{"compound": "non-crystalline Al2O3 carrying 7.2 fluorine atoms per nm² of surface", "system": "C atom (bonded to 2 H, C and Ga, and to Al of the surface) of intact adsorbed GaEt3, coverage 0.90 per nm²", "method": "r2SCAN on r2SCAN+rVV10 geometries", "remark": "one small patch, and a learned potential made the glass; the surface is metastable, as it has a lower form; a bond of the surface opens", "net Bader charge of the carbon atom in the ground state [e]": -0.72, "Bader charge on core-ionised C, counting the hole's positive charge [e]": -1.35, "increase in the adsorbate's Bader electron population with the core hole (an overestimate of the charge transfer)": 0.15}
{"compound": "Ru(0001) with 1 ML of H in fcc sites", "system": "C atom (in a molecule with no bond to the surface; bonded to 3 H and C) of intact adsorbed HexSH, coverage 0.99 per nm²", "method": "r2SCAN on r2SCAN+rVV10 geometries", "remark": "the hole is probably overscreened in this small cell", "Bader charge on core-ionised C, counting the hole's positive charge [e]": -1.09, "increase in the adsorbate's Bader electron population with the core hole (an overestimate of the charge transfer)": 0.18}
{"compound": "hydroxylated wurtzite ZnO(0001), with 5.6 bridging OH per nm²", "system": "C atom (in C2H3O2; bonded to 2 O and C) of the adsorbed product of the step OH* + AcOH → OAc* + H2O, coverage 0.92 per nm²", "method": "r2SCAN on r2SCAN+rVV10 geometries", "remark": "the slab has an unscreened polarization field; the product may have lower forms", "net Bader charge of the carbon atom in the ground state [e]": 1.68}
{"compound": "hydroxylated monoclinic HfO2(-111), with 2.3 terminal OH and 2.3 bridging OH per nm²", "system": "C atom (in C7H11NZr; bonded to H, 2 C and Zr; one of 5 alike) of the adsorbed product of the step O-H* + O-Zr(C5H5)(NMe2)2* → (O)2Zr(C5H5)(NMe2)* + HNMe2 (earlier: ZrCp(NMe2)3 binds at O-H and loses NMe2 as HNMe2), coverage 0.76 per nm²", "method": "r2SCAN on r2SCAN+rVV10 geometries", "remark": "the product may have lower forms", "net Bader charge of the carbon atom in the ground state [e]": -0.15, "Bader charge on core-ionised C, counting the hole's positive charge [e]": -1.27, "increase in the adsorbate's Bader electron population with the core hole (an overestimate of the charge transfer)": 0.20, "difference between the highest and lowest initial-state C 1s shifts of like atoms [eV]": 0.27}
{"compound": "4H-carborundum", "space_group": "P63mc", "system": "nitrogen–nitrogen defect pair (N_i–N_i), 4H polytype, charge -2, on the C site with 4 Si at 1.88 to 1.90 Å", "method": "DFT (r2SCAN)", "Bader charge of one C atom 0.9 Å from the defect center [e]": -0.59, "Bader charge of one Si atom 1.4 Å from the defect center [e]": 2.86, "Bader charge of one Si atom 2.3 Å from the defect center [e]": 2.73, "Bader charge of one Si atom 2.4 Å from the defect center [e]": 2.73, "Bader charge of one C atom 2.5 Å from the defect center [e]": -2.71, "Bader charge of one C atom 2.6 Å from the defect center [e]": -2.71}
{"compound": "beta-Si3N4 (0001) (clean surface)", "system": "C atom (bonded to H and 2 C; C-C 1.38 to 1.42 Å) of intact adsorbed HfCp(NMe2)3, coverage 0.67 per nm²", "method": "r2SCAN on r2SCAN+rVV10 geometries", "remark": "the surface is metastable, as it has a lower form; partly dissociated, with a bond stretched by over 18%; at best metastable, as a reacted form is lower; less sure, as electrons probably drifted into a level that the hole pulls down", "Bader charge on core-ionised C, counting the hole's positive charge [e]": -1.21, "increase in the adsorbate's Bader electron population with the core hole (an overestimate of the charge transfer)": 0.29}